Computed values

DFT-r2SCAN run on Sc3NiSi3 (space group C2/m) finished: net magnetic moment μ = 0.00 Bohr magnetons per atom
DFT-HSE06 run on Li2Sr2O3 (space group I2_13, cubic) finished: net magnetic moment μ = 0.00 Bohr magnetons per atom
DFT-r2SCAN run on Li8Ta8OS15 (space group P3m1) finished: net magnetic moment μ = 0.00 Bohr magnetons per atom
r2SCAN+rVV10 run on Cs3LaV2O8 (space group P-3m1, trigonal) finished: net magnetic moment μ = 0.00 Bohr magnetons per atom
DFT-r2SCAN run on ScTaO4 (space group P-1, triclinic) finished: net magnetic moment μ = 0.00 Bohr magnetons per atom
DFT-r2SCAN run on K2NaCrAs2 (space group Ibam, orthorhombic) finished: net magnetic moment μ = 0.50 Bohr magnetons per atom
r2SCAN+rVV10 run on Ba2SnTe3 (space group P-3m1) finished: net magnetic moment μ = 0.00 Bohr magnetons per atom
r2SCAN+U run on NiMn3O5 (space group Cmcm) finished: net magnetic moment μ = 0.00 Bohr magnetons per atom
DFT-PBE run on Mn3Os (space group I4/mmm, tetragonal) finished: net magnetic moment μ = 0.00 Bohr magnetons per atom
DFT-r2SCAN run on BaPbTi2O6 (space group Pmm2, orthorhombic) finished: net magnetic moment μ = 0.00 Bohr magnetons per atom
r2SCAN+rVV10 run on AgCuSe (space group C2/m) finished: net magnetic moment μ = 0.00 Bohr magnetons per atom
DFT-PBE run on NaLuF4 (space group I4_1/a, tetragonal) finished: net magnetic moment μ = 0.00 Bohr magnetons per atom
DFT-r2SCAN run on Zr5Nb2O12 (space group Imm2, orthorhombic) finished: net magnetic moment μ = 0.00 Bohr magnetons per atom
r2SCAN+rVV10 run on elpasolite Cs2NaScCl6 finished: net magnetic moment μ = 0.00 Bohr magnetons per atom
DFT-r2SCAN run on Tl6SnI10 (space group P-31c) finished: net magnetic moment μ = 0.00 Bohr magnetons per atom
r2SCAN+U run on CsFeGeO4 (space group Cc, monoclinic) finished: net magnetic moment μ = 0.00 Bohr magnetons per atom